Compound & Case & Theory & Remark & Result \\
\hline
cobalt interstitial in amorphous SnO$_2$ & charge state +3, E$_F$ at midgap, averaged over the lowest-energy site of each cell & r2SCAN+rVV10 on r2SCAN geometries & not checked against measurements; a learned potential made the glass & formation energy in the Co-rich limit (bulk Co reference) -2.87 eV; incorporation energy relative to an isolated Co atom -7.76 eV \\
In-Ga-Zn oxide (amorphous, 1:1:4 metal atomic ratio) & O atom (neighbours Ga at 1.81 Å (which has 4 O), Zn at 1.95 Å (4 O), Zn at 1.95 Å (4 O)), pristine structure from quench run 5 & HSE06 ΔSCF on r2SCAN geometries & not checked against measurements; a learned potential made the glass & oxygen 1s core-level binding energy minus its mean value in the film without defects -0.37 eV \\
4H-SiC & fluorine in an interstitial position neighboring a gallium atom occupying a silicon lattice site, 4H host, defect of charge 0 at the Si site having 4 C atoms between 1.89 and 1.90 Å away & r2SCAN & - & average Bader charge of 2 Si atoms 3.3 Å from the defect center 2.79 e; average Bader charge of 2 C atoms 3.3 Å from the defect center -2.74 e; net Bader charge of one silicon atom located 3.5 Å from the centre of the defect 2.77 e; average Bader charge of 2 C atoms 3.5 Å from the defect center -2.75 e \\
oxygen interstitial near the heterointerface of an amorphous HfO$_2$ film on amorphous InGaZn$_4$O$_7$ & 0.1 Å deep in the amorphous HfO$_2$ measured from interface #2, number of bonds: 1 to O for charge +2 e, 2 to Hf and 1 to In for charge -2 e & HSE06 & one site in one model; the defect moves or rebonds away from this site; its depth differs with its charge & total spin moment in charge state -1 1 μB; nearest-neighbor distance of the O atom, to Hf, charge state -1 2.073 Å; IAO-based partial atomic charge on O at total charge -1 -0.81 e; peak single-atom spin from Hirshfeld population analysis, on O, in the -1 charge state 0.55 μB \\